Simulation summary

With r2SCAN-L, we obtain for trigonal YPd2CuGa2 (P-3m1, #164) a calculated VBM–CBM gap of 0.00 eV.
Calculations on orthorhombic GaAl4P2As3 (Imm2, #44) with DFT (r2SCAN) yield a mean atomic volume of 21.9 A^3/atom.
With DFT (r2SCAN), we obtain for monoclinic CdInGaSe2Te2 (C2, #5) ([001] axis strained uniaxially by -1.2%) (remark: without LO-TO splitting) a top zone-centre optical mode of 236 cm⁻¹.
Calculations on rhombohedral ordered GeS0.4Se0.6 (R-3m, #166) with DFT (r2SCAN) yield a mean atomic volume of 21.1 A^3/atom.
Calculations on tetragonal dihafnium silicide (I4/mcm, #140) with DFT-PBEsol yield a heat of formation of -0.80 eV/atom. Experiment gives Hf2Si (I4/mcm) a formation enthalpy of -190 kJ/mol (298 K).
Calculations on SrAuLiSi2 (I-4m2) with DFT-PBEsol yield a density of states within about 0.2 eV of the Fermi energy of 0.333 states/eV per atom, a Voigt–Reuss–Hill shear modulus of 49.59 GPa, a Young's modulus (Voigt–Reuss–Hill average) of 121.5 GPa, a second-order elastic constant C11 of 131.8 GPa, a second-order elastic constant C12 of 27.38 GPa and a second-order elastic constant C13 of 52.73 GPa.
With AM05, we obtain for hexagonal SrPtAs (P63/mmc, #194) a heat of formation of -0.97 eV/atom.
With PET-OMAD-S (machine-learned potential), we obtain for monoclinic Ti3NbAl4 (Pm, #6) a K_0 of 117 GPa.
With DFT-PBEsol, we obtain for wurtzite-derived Mg2PN3 ((100) in-plane biaxial strain of +1%) an E_strain of 1.883 meV per atom and a mean in-plane stress σ_∥ (positive = tensile) of 2.779 GPa.
With DFT (LDA), we obtain for Sc3Zn4Si2 (P-62m) a heat of formation of -0.64 eV/atom.
With PET-OMAD-S+D3(BJ) (machine-learned potential), we obtain for Cs3RbPd2Se4 (C2) a K_0 of 34 GPa.
Calculations on trigonal LiRhSe2 (P-3m1, #164) with DFT (r2SCAN) yield a mean atomic volume of 18.0 A^3/atom.
With DFT (LDA), we obtain for Ag3Al5 (P-6m2) (remark: doubtful) a density of states within about 0.2 eV of the Fermi energy of 0.333 states/eV per atom.
Calculations on monoclinic Y3Ag4InSe8 (C2/m, #12) with DFT (r2SCAN) yield an electron effective mass of 0.28 m_e.
Calculations on rhombohedral bismuth telluride (at 4.5 GPa) with rVV10 (remark: without LO-TO splitting) yield a top zone-centre optical mode of 145 cm⁻¹. When Bi2Te3 (R-3m) at ambient pressure is measured, the highest zone-centre phonon is 134 cm⁻¹ (single crystal, 298 K, A1g Raman mode, bulk, Raman spectroscopy).
With HSE12s, we obtain for CuAg2C3N3S3 (Cm) (+2.4% biaxial strain in the (001) plane) a calculated VBM–CBM gap of 3.38 eV.
Calculations on hexagonal CaMoB4 (P6/mmm, #191) with r2SCAN-L yield a mean atomic volume of 10.0 A^3/atom.
Calculations on monoclinic zirconium ditelluride (P21/m, #11) with HISS yield a calculated VBM–CBM gap of 0.70 eV.
Calculations on orthorhombic Pb2Sb2O4BrCl (Amm2, #38) with rSCAN yield a directionally averaged hole effective mass (harmonic mean) of 2.152 m_e.
Calculations on BaPbI (R-3m) (+3% uniaxial strain along [11-20], other dimensions held) with r2SCAN+D3(BJ) yield a wavenumber of the lowest-lying optical phonon at the Brillouin zone centre (negative if imaginary) of 33.78 cm⁻¹.
With HLE17, we obtain for Mg2Be3STe4 (R3m) a directionally averaged hole effective mass (harmonic mean) of 0.572 m_e.
Calculations on SnMo2S5Se (Cm) with rVV10 yield a K_0 of 41 GPa.
Calculations on orthorhombic Lu2Co2Al (Immm, #71) with DFT (r2SCAN) yield a mean atomic volume of 17.1 A^3/atom.
Calculations on ZnNbF6 (P312) (+2.4% biaxial strain in the (0001) plane) with DFT (LDA) (remark: without LO-TO splitting) yield a top zone-centre optical mode of 624 cm⁻¹.